Computed values

Ti₃Nb₃Al₂ [Pmmm] / r2SCAN / titanium 3d occupation number per atom 2.8 / occupied Ti 3d band center relative to the Fermi level -1.32 eV / niobium 4d occupation number per atom 4.4 / occupied Nb 4d band center relative to the Fermi level -1.66 eV / aluminum 3p occupation number per atom 2.5 / occupied Al 3p band center relative to the Fermi level -2.35 eV
TlPuO₃(SeO₃) [P1] / r2SCAN / spontaneous magnetization 0.069 T
NiP₂TeO₈ [P1̄] / r²SCAN+U / effective mass of electrons in the [11̄0] direction 4.8 mₑ
TaV₂Sb [P4₂/mmc] / r2SCAN / mean Bader atomic volume of tantalum 16.4 Å^3 / mean Bader atomic volume of vanadium 12.8 Å^3 / mean Bader atomic volume of antimony 22.7 Å^3
Ni₈RuSe₈ [Fm3̄m] / r2SCAN / magnetization M 0.03 Bohr magnetons per atom
C₉H₇NO [P2₁/c] / r²SCAN+rVV10 / nitrogen 2p occupation number per atom 3.6 / band center ε_2p − E_VBM of occupied N states -4.14 eV
Sc8P3Te4S [R-3m] / r2SCAN / perceptual lightness L* 63 / a* value 4 / CIELAB b* 4 / metric chroma C*_ab 6
ScTiSi [P-62m] / r2SCAN / PDOS(E_F) of scandium 3d orbitals per eV per atom of Sc 0.66 / PDOS(E_F) of titanium 3d orbitals per eV per atom of Ti 1.19 / PDOS(E_F) of silicon 3p orbitals per eV per atom of Si 0.16
CeFe₂Br₈ [C2/m] / r²SCAN+U+rVV10 / electric field gradient V_zz at Fe 13.2 ×10²¹ V/m² / η of the EFG at Fe 0.32
C₂₄H₂₂CuN₄O₁₀S₂ [P1̄] / r²SCAN+rVV10 / n-type DOS effective mass 13 mₑ / effective conduction band density of states (300 K) 1.2e+21 cm^-3 / energy difference from the first conduction band to the next with the same spin 0.62 eV / exchange splitting between the conduction band minima of the two spin channels 0.63 eV / density of states effective mass of holes 14 mₑ / 300 K effective density of valence-band states N_V 1.3e+21 cm^-3
TiNb2Au [P4/mmm] / r2SCAN / magnitude of the Nb quadrupole coupling constant 23.0 MHz / highest nuclear quadrupole resonance frequency of niobium 3.79 MHz
SrRu₄Sn₆ [I4̄2m] / r2SCAN / wavelength of the reflectance dip 700 nm / reflectance at the dip 40 %
Sr₂Ca₆RhAu [Fm3̄m] / r2SCAN / electric field gradient V_zz at Sr 0.00 ×10²¹ V/m² / electric field gradient V_zz at Ca -3.78 ×10²¹ V/m² / η of the EFG at Ca 0.00 / magnitude of the Ca quadrupole coupling constant 3.73 MHz / highest nuclear quadrupole resonance frequency of calcium 0.799 MHz / electric field gradient V_zz at Rh 0.00 ×10²¹ V/m²
YbGeBr4 [P2/m] / r²SCAN+rVV10 / ytterbium 5d occupation number per atom 1.0 / band center ε_5d − E_VBM of occupied Yb states -5.36 eV / ytterbium 4f occupation number per atom 13.9 / band center ε_4f − E_VBM of occupied Yb states -0.10 eV / germanium 4s occupation number per atom 1.9 / band center ε_4s − E_VBM of occupied Ge states -8.58 eV
NiAuZn₄ [C2/m] / r2SCAN / ε_2^inter(3 eV) 14 / ε_2^inter(5 eV) 5.7
SrMnAsF [P4/nmm] / HSE06 / calculated E_g 1.85 eV